Calculated properties

r2SCAN predicts that SrCa₃Ir₂Rh₆ [R3m] has an electronic DOS in a window of about ±0.4 eV centered on the Fermi energy of 0.914 states/eV per atom and an enthalpy of mixing ΔH_mix from the R3̄m end members Ca₂IrRh₃ and Sr₂IrRh₃ of 3.385 meV per atom.
r2SCAN predicts that Hf₂TiN₃(100) [P2₁/m] (10.8 Å film) has a vacuum work function of 3.93 eV.
rev-vdW-DF2 predicts that a neutral Ti antisite on the Hf site (site 3 of 3) in Hf₅TiN₆ [P2/m] (24-atom cell) has an electronic DOS in a window of about ±0.4 eV centered on the Fermi energy of 0.349 states/eV per atom.
PBEsol gives Ti₂NbC [C2/m] a bulk modulus K of 160 GPa.
PBEsol predicts that Hg substituting for Cd in a sheet of CdI2 (1 in 12) has an ionization potential (IP) of 6.25 eV.
PBEsol gives B1 gallium(III) nitride a cell length a of 4.219 Å.
SOGGA gives KTcCl₆ [R3̄m] an electronic DOS in a window of about ±0.4 eV centered on the Fermi energy of 0.895 states/eV per atom.
PBEsol gives a (010) film of MgCdHgS₃ (about 8 Å thick ({100} on the underlying tetragonal axes), with Te for the outermost S) a conduction band minimum below the vacuum level of 4.02 eV.
r2SCAN+D3(BJ) predicts that SnTeS4 [Pmn21] has a theoretical E_gap of 0.89 eV.
PBEsol+D3(BJ) predicts that SrMgH₄(010) [Cmc2₁] (6.6 Å film) has a conduction band minimum below the vacuum level of 2.42 eV.
r2SCAN predicts that the (100) surface of Ga5N2P2As [Imm2] (5.5 Å film) has a theoretical E_gap of 0.39 eV.
r2SCAN gives Au₄Cu(100) [I4/m] (12.8 Å film) an electronic DOS in a window of about ±0.2 eV centered on the Fermi energy of 0.251 states/eV per atom.
PBEsol gives a (100) film of Ba2MgF6 (about 8 Å thick (on the ordered crystal's own axes), with H for the outermost F) a conduction band minimum below the vacuum level of 1.31 eV.
HSE06 gives Ga₄PBiSb₂ [P4̄2m] (remark: doubtful: it includes the strain energy of another functional's geometry) an enthalpy of mixing ΔH_mix from the P4̄3m end members Ga₄PBi₃ and Ga₄PSb₃ of 4.890 meV per atom.
WC gives Mg₂Cd₃Te₅(100) [Imm2] (4.6 Å film) an ionization potential (IP) of 5.58 eV.
HSEsol predicts that a sheet of Zr₃S₃Se₂Te [Cm] (1 layer) has a conduction band minimum below the vacuum level of 5.00 eV.
HSE06 predicts that Y₄RuIr₂ [R3̄m] has an electronic DOS in a window of about ±0.4 eV centered on the Fermi energy of 0.455 states/eV per atom.
r2SCAN predicts that FeCo₃Si₂ [C2/m] (remark: doubtful) has an electronic DOS in a window of about ±0.4 eV centered on the Fermi energy of 0.347 states/eV per atom, a spin polarisation near the Fermi level of -27.88 % and a largest on-site spin moment of 3.154 μ_B.
HSE06 predicts that Ca₂BN₂F(001) [Pnma] (14.9 Å film) has an ionization potential (IP) of 5.22 eV.
r2SCAN gives MgPt₅Zn₄ [P4/mmm] a cell length a of 2.877 Å, a cell parameter along the c axis of 17.40 Å, a ρ of 14.54 g/cm3, an average nearest-neighbour interatomic distance of 2.665 Å and a shortest nearest-neighbor distance of 2.648 Å.
PBEsol gives Cu₂CdSiS₂Se₂(110) [Fmm2] (13.9 Å film) a surface energy σ of 0.62 J m-2.
HISS gives a neutral Ca-on-Ru antisite in CaRu2O6 [P-31m] (27-atom cell) a total spin magnetic moment of the cell of 0.000 μ_B and a largest on-site spin moment of 1.884 μ_B.
HSE06 predicts that a (110) film of Sr₂Ir (about 8 Å thick, with Rh for the outermost Ir) has an electronic DOS in a window of about ±0.2 eV centered on the Fermi energy of 0.656 states/eV per atom.
PBEsol predicts that a (110) film of AgIn₅ (about 9 Å thick, with Zn for the outermost In) (remark: doubtful) has an electronic DOS in a window of about ±0.2 eV centered on the Fermi energy of 0.426 states/eV per atom.
r2SCAN predicts that Sn substituting for Ge in Mn2FeGeN [I4/mcm] (1 in 8) (remark: doubtful: it relaxed to a cell whose proportions differ from the given one's by over 8%) has a substitution energy of 0.27 eV.
r2SCAN+rVV10 gives Zr₂Ge(100) [I4/mmm] (7.8 Å film) an electronic DOS in a window of about ±0.2 eV centered on the Fermi energy of 1.151 states/eV per atom.
LDA predicts that a neutral Ba vacancy defect (site 1 of 2) in NaBa₃Ta₂O₉ [P3̄m1] (30-atom cell) (remark: doubtful: a reported test of magnetic order or of stability may not show what is said of it) has an electronic DOS in a window of about ±0.4 eV centered on the Fermi energy of 0.560 states/eV per atom.
PBEsol+DMFT predicts that MgNi₄As₂(001) [P4₂/mnm] (5.5 Å film) has a theoretical E_gap of 0.00 eV.
HSE06 predicts that a neutral Pt vacancy in MnFe2Pt2Ni5 [C2/m] (30-atom cell, from the pure elements) (remark: doubtful: it includes the strain energy of another functional's geometry) has a ΔE_f of 1.94 eV.
r2SCAN+SOC predicts that Pb substituting for Ir in LaIr2B2N [I4/mmm] (1 in 10) has a substitution energy of 4.40 eV.
r2SCAN predicts that a (100) film of NbRh5 (about 8 Å thick, with Mo for the outermost Nb) has a theoretical E_gap of 0.00 eV.
rMS-RPBEl predicts that a substitutional As impurity at the Si site (next to 1 Mo, 5 Si and 4 W) in HfW₂MoSi₈ [Fmmm] (1 in 16) has an electronic DOS in a window of about ±0.4 eV centered on the Fermi energy of 0.272 states/eV per atom.